Ba3LaAs3 (#161) by HSEsol -> enthalpy of formation -1.44 eV/atom